At the rev-vdW-DF2 level, monoclinic HfTa2Pt2S10 in C2/m shows a 589 nm reflectivity of 35.61 %, a n(589 nm) of 3.077, an extinction coefficient k at 589 nm of 1.579, a n(193 nm) of 2.242 and an extinction coefficient k at 193 nm of 1.518.

According to PBEsol, tetragonal GaAl4N5 in I4/m has a ΔE_f of -1.15 eV per atom.

According to BEEF-vdW, cubic LiAc2OsSe6 in Fm-3m has a density of electronic states g(E) within roughly 0.2 eV on either side of the Fermi level of 0.995 states/eV per atom.

At the HSE06 level, monoclinic TaW5 in C2/m shows a ΔE_f of -0.08 eV per atom.

At the r2SCAN level, orthorhombic TiIr2 in Pnma shows a density of electronic states g(E) within roughly 0.4 eV on either side of the Fermi level of 0.600 states/eV per atom, a Hill shear modulus of 146.9 GPa, a Young's modulus (Voigt–Reuss–Hill average) of 375.8 GPa, an energy per atom referenced to the Cmmm structure of 47.68 meV/atom, a ν (Hill average) of 0.279 and a longitudinal sound velocity v_l (polycrystalline) of 5.397 km/s.

According to HSE06+D3(BJ), monoclinic C12H9NOS2 in P21/c (at 2 GPa) has a calculated band-gap energy of 3.30 eV.

According to SOGGA, orthorhombic Ru2PdNi3GeSi2 in Ama2 has a calculated band-gap energy of 0.00 eV.

According to PBEsol, RbPrCdSe3 in Cmcm has a density of electronic states g(E) within roughly 0.4 eV on either side of the Fermi level of 0.934 states/eV per atom, a DOS spin polarization near E_F of 99.99 % and a largest atomic spin magnetic moment of 2.035 μ_B.

According to r2SCAN+D3(BJ)-ATM, tetragonal K2Tl3 in I4/mmm has an average volume per atom of 37.6 A^3/atom.

According to r2SCAN+SOC, orthorhombic Sr4Hg3Ga in Pmm2 has an average volume per atom of 32.2 A^3/atom.

According to r2SCAN, rhombohedral InGa2Al3Sb6 in R3 has a shear sound speed (polycrystalline) of 2.510 km/s and a Θ_D (elastic) of 266.7 K.

At the HSE06 level, cubic CaTiPb2O6 in F-43m shows a lattice parameter a of 8.078 angstrom, a D_calc of 7.538 g/cc and an average nearest-neighbor distance of 2.136 angstrom.

At the LDA+U level, triclinic Cu4AlGa3O8 in P1 shows a calculated direct band gap of 0.546 eV.

According to PBEsol, tetragonal B2Sc3N4P in I-4m2 (on the lattice of B2Al3N4P) has a density of electronic states g(E) within roughly 0.2 eV on either side of the Fermi level of 0.053 states/eV per atom.

At the TM level, VPd6In in P4/mmm (at 5 GPa) shows a density of electronic states g(E) within roughly 0.2 eV on either side of the Fermi level of 0.588 states/eV per atom, a DOS spin polarization near E_F of 40.96 % and a largest atomic spin magnetic moment of 0.842 μ_B.

According to PBEsol, tetragonal NbCo3 in I4/mmm (at 3 GPa) has a lattice parameter a of 3.581 angstrom, a length of lattice vector c of 7.208 angstrom, a D_calc of 9.690 g/cc, an average nearest-neighbor distance of 2.532 angstrom, a shortest center-to-vertex distance in the Nb coordination polyhedron of 2.532 angstrom and a maximum distance from Nb to its first-shell neighbors of 2.540 angstrom.

At the MEAM (force field) level, V5Pd in C2/m (remark: doubtful: it relaxed to a cell whose proportions differ from the given one's by over 8%) shows a lowest zone-center optical phonon frequency (negative if imaginary) of 152.1 cm⁻¹.

At the r2SCAN+D3(BJ)-ATM+SOC level, monoclinic ZrTeFI in Pm (remark: doubtful: it includes the strain energy of another functional's geometry) shows a ΔE relative to the R3m ordered structure (40% unlike pairs) of 14.40 meV/atom.

According to r2SCAN, orthorhombic MgHfTiO5 in Cmc21 (+1.6% biaxial strain in the (001) plane) (remark: doubtful) has a m_e* of 3.02 mₑ.

According to PBEsol, CePtSi in I41md (at 1.5 GPa) has a 589 nm reflectivity of 55.94 %, a n(589 nm) of 2.406, an extinction coefficient k at 589 nm of 3.200, a n(193 nm) of 1.542 and an extinction coefficient k at 193 nm of 1.937.

According to r2SCAN+rVV10, tetragonal TaRhNi2 in P4/mmm has an average volume per atom of 12.7 A^3/atom.

At the MACE-MPA-0 (machine-learned potential) level, Co6PdNi in Pmm2 (remark: without LO-TO splitting) shows a highest phonon wavenumber at q = 0 (without LO–TO splitting) of 281 cm⁻¹.

At the PBEsol+SOC level, SrNiYTaO6 in F-43m shows a largest atomic spin magnetic moment of 1.558 μ_B and a max. abs. orbital moment on a single atom of 0.131 μ_B.

According to MS1, triclinic C6H12N4O8Ge in P-1 (remark: doubtful) has a harmonic mean of the directional hole effective masses of 6.273 mₑ.

At the PET-OMat-S (machine-learned potential) level, orthorhombic Nb2Ru2GeSi in Pmc21 shows a ΔE_f of -0.54 eV per atom.

At the r2SCAN level, rhombohedral Ti2CoVSi2 in R3m shows a D_calc of 5.067 g/cc, an average nearest-neighbor distance of 2.429 angstrom, a lattice parameter a of 4.050 angstrom, a length of lattice vector c of 18.12 angstrom and a ⟨d_NN⟩ (V site, 7-fold coordination) of 2.523 angstrom.

According to r2SCAN, trigonal NbMo3CN3 in P3m1 (+2.4% biaxial strain in the (0001) plane, other dimensions held) (remark: doubtful) has an energy relative to the unstrained structure of 27.14 meV/atom.

According to PBEsol, RuCoNi2Si8 in R-3m (-2% uniaxial strain along [1-100]) has a mean transverse strain ε_trans of 0.676 %.

At the HSE06 level, rhombohedral LiIrPb2O6 in R3 shows a C33 of 78.58 GPa, a C44 of 45.26 GPa, a ν (Hill average) of 0.246, a longitudinal sound velocity v_l (polycrystalline) of 3.789 km/s, a shear sound speed (polycrystalline) of 2.198 km/s and a Θ_D (elastic) of 314.1 K.

At the r2SCAN+rVV10 level, a two-dimensional (2D) nanosheet of OsReO6 shows a net spin moment of 0.15 Bohr magnetons per atom.

According to r2SCAN, tetragonal ScPb2TaO6 in P4/mbm (-1% uniaxial strain along [100]) has an energy relative to the unstrained structure of 1.036 meV/atom and an axial stress under uniaxial loading (tensile positive) of -2.276 GPa.

According to HSE06, Mo3C in Pnma has an average volume per atom of 12.6 A^3/atom.